Calculated properties

Calculations on the MoNb (3 3 1) surface [Fd-3m, #227] with r2SCAN yield a WF of 4.01 eV.